According to DFT-r2SCAN, B7Bi3P2Sb2 (R3m) (at p = 7.5 GPa) has a calculated smallest direct gap of 0.386 eV.